Simulation summary

| crystal | symmetry | functional | result |
|---|---|---|---|
| CrOs2Be | Fm-3m, No. 225 | r2SCAN meta-GGA | E_f 0.00 eV/atom |
| Sc3NiAl5 | P-62m, No. 189 | r2SCAN meta-GGA | atomic volume 17.6 Å³/atom |
| Ta6W4Al5 | Cmmm, No. 65 | DFT (PBE) | E_f -0.17 eV/atom |
| Zr3RuIr2Sn3 | I-4m2, No. 119 | r2SCAN meta-GGA | density 9.61 g/cm³; E_hull (compound itself excluded from the hull) 98 meV/atom; cohesive energy 5.93 eV/atom; N(EF) 1.60 per eV per atom |